DFT results

1. aqueous [La(OH)4(H2O)2]⁻, octahedral, singlet: B3LYP-D4/C-PCM with 12 explicit outer waters d_avg(La–OH) 2.468 Å, mean La–O(water) bond distance 2.700 Å, number of hydrogen bonds donated to outer-sphere water molecules 8, nHB accepted from outer-shell waters 8